Computed values

DFT (r2SCAN) gives Rh3 Sn1 [P63/mmc] a density of 11.74 g cm⁻³, a formation energy with respect to competing phases of 21 meV/atom, a cohesive energy of the solid of 5.16 eV atom⁻¹ and a density of states at the Fermi level of 0.79 per eV per atom. DFT (r2SCAN) gives a (111)-oriented L12 triiron aluminide surface an E_surf of 2.20 J m-2. r2SCAN+U predicts that Ce1 Mn1 Na2 O4 [I-4m2] has a total magnetic moment per atom of 0.00 μ_B/atom. DFT (r2SCAN) predicts that Cu7 F48 Pd1 Sb8 [C2/m] (remark: the magnetic order is undecided) has a total magnetic moment per atom of 0.00 μ_B/atom.